crystal & case & functional & remark & result \\
\hline
an isolated pair of neutral Se and Hg atoms & lowest electronic state found, relative to the separate atoms & scalar-relativistic r2SCAN & not checked against measurements & interatomic potential energy U(r) at r = 0.35 Å 9329.1 eV; interatomic potential energy U(r) at r = 0.4 Å 6434.5 eV; interatomic potential energy U(r) at r = 0.45 Å 4544.3 eV; interatomic potential energy U(r) at r = 0.5 Å 3237.3 eV; interatomic potential energy U(r) at r = 0.6 Å 1716.8 eV; interatomic potential energy U(r) at r = 0.7 Å 985.9 eV \\
an isolated pair of neutral I and Ba atoms & lowest electronic state found, relative to the separate atoms & scalar-relativistic r2SCAN & not checked against measurements & interatomic potential energy U(r) at r = 2.4 Å -0.920 eV; interatomic potential energy U(r) at r = 2.6 Å -2.775 eV \\
isolated neutral He–Br atom pair & pair energy minus the sum of the isolated-atom energies, lowest state found & scalar-relativistic MP2 & not checked against measurements & interatomic potential energy U(r) at r = 2.2 Å 0.260 eV; interatomic potential energy U(r) at r = 2.4 Å 0.115 eV; interatomic potential energy U(r) at r = 2.6 Å 0.046 eV; interatomic potential energy U(r) at r = 2.8 Å 0.014 eV \\
isolated neutral Ru–Sb atom pair & pair energy minus the sum of the isolated-atom energies, lowest state found & scalar-relativistic PBE0 & not checked against measurements & interatomic potential energy U(r) at r = 1.4 Å 45.13 eV; interatomic potential energy U(r) at r = 1.5 Å 28.39 eV; interatomic potential energy U(r) at r = 1.6 Å 17.37 eV; interatomic potential energy U(r) at r = 1.8 Å 5.216 eV; interatomic potential energy U(r) at r = 2 Å 0.204 eV; interatomic potential energy U(r) at r = 2.2 Å -1.514 eV \\
isolated neutral Ca–Kr atom pair & pair energy minus the sum of the isolated-atom energies, lowest state found & scalar-relativistic PBE0 & not checked against measurements & interatomic potential energy U(r) at r = 0.6 Å 747.8 eV; interatomic potential energy U(r) at r = 0.7 Å 469.1 eV; interatomic potential energy U(r) at r = 0.8 Å 308.9 eV; interatomic potential energy U(r) at r = 0.9 Å 206.7 eV; interatomic potential energy U(r) at r = 1 Å 139.0 eV; interatomic potential energy U(r) at r = 1.1 Å 95.79 eV \\
isolated neutral Cr–In atom pair & pair energy minus the sum of the isolated-atom energies, lowest state found & scalar-relativistic CCSD(T) & not checked against measurements; less sure, as one determinant describes the pair poorly & interatomic potential energy U(r) at r = 1.2 Å 68.80 eV; interatomic potential energy U(r) at r = 1.3 Å 46.09 eV \\
isolated neutral Si–K atom pair & pair energy minus the sum of the isolated-atom energies, lowest state found & scalar-relativistic CCSD(T) & not checked against measurements & interatomic potential energy U(r) at r = 0.45 Å 885.2 eV; interatomic potential energy U(r) at r = 0.5 Å 658.1 eV; interatomic potential energy U(r) at r = 0.6 Å 392.5 eV; interatomic potential energy U(r) at r = 0.7 Å 254.9 eV; interatomic potential energy U(r) at r = 0.8 Å 175.8 eV; interatomic potential energy U(r) at r = 0.9 Å 122.9 eV \\
isolated neutral Ar–Ni atom pair & pair energy minus the sum of the isolated-atom energies, lowest state found & scalar-relativistic PBE0 & not checked against measurements & interatomic potential energy U(r) at r = 0.2 Å 9513.0 eV; interatomic potential energy U(r) at r = 0.25 Å 5926.3 eV; interatomic potential energy U(r) at r = 0.3 Å 3828.1 eV; interatomic potential energy U(r) at r = 0.35 Å 2562.6 eV; interatomic potential energy U(r) at r = 0.4 Å 1786.7 eV; interatomic potential energy U(r) at r = 0.45 Å 1295.5 eV \\
isolated neutral Mg–Au atom pair & pair energy minus the sum of the isolated-atom energies, lowest state found & scalar-relativistic PBE0 & not checked against measurements & interatomic potential energy U(r) at r = 0.6 Å 781.0 eV; interatomic potential energy U(r) at r = 0.7 Å 461.6 eV; interatomic potential energy U(r) at r = 0.8 Å 285.1 eV; interatomic potential energy U(r) at r = 0.9 Å 181.0 eV; interatomic potential energy U(r) at r = 1 Å 117.0 eV; interatomic potential energy U(r) at r = 1.1 Å 75.62 eV \\
isolated neutral B–V atom pair & pair energy minus the sum of the isolated-atom energies, lowest state found & scalar-relativistic LDA & not checked against measurements & interatomic potential energy U(r) at r = 1.4 Å -1.111 eV; interatomic potential energy U(r) at r = 1.5 Å -2.126 eV; interatomic potential energy U(r) at r = 1.6 Å -2.632 eV \\
isolated neutral Sc–Sn atom pair & pair energy minus the sum of the isolated-atom energies, lowest state found & scalar-relativistic MP2 & not checked against measurements & interatomic potential energy U(r) at r = 2.2 Å 0.281 eV; interatomic potential energy U(r) at r = 2.4 Å -0.644 eV \\
an isolated pair of neutral Ni and Hg atoms & lowest electronic state found, relative to the separate atoms & scalar-relativistic Hartree-Fock & not checked against measurements & interatomic potential energy U(r) at r = 2.4 Å 1.211 eV \\
isolated neutral Te–Os atom pair & pair energy minus the sum of the isolated-atom energies, lowest state found & scalar-relativistic LDA & not checked against measurements; lacks spin-orbit coupling, which matters here & interatomic potential energy U(r) at r = 1.2 Å 126.1 eV; interatomic potential energy U(r) at r = 1.3 Å 81.07 eV; interatomic potential energy U(r) at r = 1.4 Å 50.62 eV; interatomic potential energy U(r) at r = 1.5 Å 30.48 eV; interatomic potential energy U(r) at r = 1.6 Å 17.34 eV; interatomic potential energy U(r) at r = 1.8 Å 3.361 eV \\
isolated neutral O–In atom pair & pair energy minus the sum of the isolated-atom energies, lowest state found & scalar-relativistic ωB97M-V & not checked against measurements & interatomic potential energy U(r) at r = 0.5 Å 800.7 eV; interatomic potential energy U(r) at r = 0.6 Å 443.9 eV; interatomic potential energy U(r) at r = 0.7 Å 257.8 eV; interatomic potential energy U(r) at r = 0.8 Å 155.6 eV; interatomic potential energy U(r) at r = 0.9 Å 96.35 eV; interatomic potential energy U(r) at r = 1 Å 60.34 eV \\
an isolated pair of neutral K and Tc atoms & lowest electronic state found, relative to the separate atoms & scalar-relativistic Hartree-Fock & not checked against measurements & interatomic potential energy U(r) at r = 0.6 Å 849.6 eV; interatomic potential energy U(r) at r = 0.7 Å 518.0 eV; interatomic potential energy U(r) at r = 0.8 Å 316.4 eV; interatomic potential energy U(r) at r = 0.9 Å 194.8 eV; interatomic potential energy U(r) at r = 1 Å 125.6 eV; interatomic potential energy U(r) at r = 1.1 Å 83.91 eV \\
an isolated pair of neutral B and Ni atoms & lowest electronic state found, relative to the separate atoms & scalar-relativistic PBE0 & not checked against measurements & interatomic potential energy U(r) at r = 0.35 Å 789.1 eV; interatomic potential energy U(r) at r = 0.4 Å 564.0 eV; interatomic potential energy U(r) at r = 0.45 Å 411.5 eV; interatomic potential energy U(r) at r = 0.5 Å 301.8 eV; interatomic potential energy U(r) at r = 0.6 Å 162.2 eV; interatomic potential energy U(r) at r = 0.7 Å 86.54 eV \\
isolated neutral C–Te atom pair & pair energy minus the sum of the isolated-atom energies, lowest state found & scalar-relativistic PBE0 & not checked against measurements & interatomic potential energy U(r) at r = 1 Å 60.04 eV; interatomic potential energy U(r) at r = 1.1 Å 36.93 eV; interatomic potential energy U(r) at r = 1.2 Å 21.22 eV; interatomic potential energy U(r) at r = 1.3 Å 10.78 eV; interatomic potential energy U(r) at r = 1.4 Å 4.045 eV; interatomic potential energy U(r) at r = 1.5 Å -0.149 eV \\
isolated neutral V–Pt atom pair & pair energy minus the sum of the isolated-atom energies, lowest state found & scalar-relativistic r2SCAN & not checked against measurements; r2SCAN's free V atom has a configuration that isn't the lowest in CCSD(T); lacks spin-orbit coupling, which matters here & interatomic potential energy U(r) at r = 1.6 Å 2.605 eV; interatomic potential energy U(r) at r = 1.8 Å -2.293 eV; interatomic potential energy U(r) at r = 2 Å -3.845 eV \\
isolated neutral Ni–Tc atom pair & pair energy minus the sum of the isolated-atom energies, lowest state found & scalar-relativistic Hartree-Fock & not checked against measurements & interatomic potential energy U(r) at r = 0.7 Å 549.1 eV; interatomic potential energy U(r) at r = 0.8 Å 311.6 eV; interatomic potential energy U(r) at r = 0.9 Å 185.4 eV; interatomic potential energy U(r) at r = 1 Å 114.2 eV; interatomic potential energy U(r) at r = 1.1 Å 72.09 eV; interatomic potential energy U(r) at r = 1.2 Å 46.75 eV \\
isolated neutral H–Ni atom pair & pair energy minus the sum of the isolated-atom energies, lowest state found & scalar-relativistic Hartree-Fock & not checked against measurements & interatomic potential energy U(r) at r = 0.25 Å 398.2 eV; interatomic potential energy U(r) at r = 0.3 Å 257.0 eV; interatomic potential energy U(r) at r = 0.35 Å 170.9 eV; interatomic potential energy U(r) at r = 0.4 Å 116.9 eV; interatomic potential energy U(r) at r = 0.45 Å 82.03 eV; interatomic potential energy U(r) at r = 0.5 Å 58.97 eV \\
isolated neutral H–W atom pair & pair energy minus the sum of the isolated-atom energies, lowest state found & scalar-relativistic LDA & not checked against measurements & interatomic potential energy U(r) at r = 0.3 Å 497.9 eV; interatomic potential energy U(r) at r = 0.35 Å 341.6 eV; interatomic potential energy U(r) at r = 0.4 Å 242.5 eV \\
an isolated pair of neutral C and Si atoms & lowest electronic state found, relative to the separate atoms & scalar-relativistic CCSD(T) & not checked against measurements & interatomic potential energy U(r) at r = 1.5 Å -3.185 eV \\
isolated neutral Mg–Si atom pair & pair energy minus the sum of the isolated-atom energies, lowest state found & scalar-relativistic r2SCAN & not checked against measurements & interatomic potential energy U(r) at r = 0.35 Å 1110.6 eV; interatomic potential energy U(r) at r = 0.4 Å 811.2 eV; interatomic potential energy U(r) at r = 0.45 Å 619.4 eV; interatomic potential energy U(r) at r = 0.5 Å 490.3 eV; interatomic potential energy U(r) at r = 0.6 Å 288.4 eV; interatomic potential energy U(r) at r = 0.7 Å 169.0 eV \\
an isolated pair of neutral Zn and Sr atoms & lowest electronic state found, relative to the separate atoms & scalar-relativistic r2SCAN & not checked against measurements & interatomic potential energy U(r) at r = 2 Å 4.237 eV; interatomic potential energy U(r) at r = 2.2 Å 2.428 eV; interatomic potential energy U(r) at r = 2.4 Å 1.413 eV; interatomic potential energy U(r) at r = 2.6 Å 0.879 eV; interatomic potential energy U(r) at r = 2.8 Å 0.458 eV; interatomic potential energy U(r) at r = 3 Å 0.161 eV \\